First-principles data

[DFT (PBEsol)] Pd7Te (Fm-3m): lowest zone-centre optic mode frequency (negative when imaginary) = 10.82 cm-1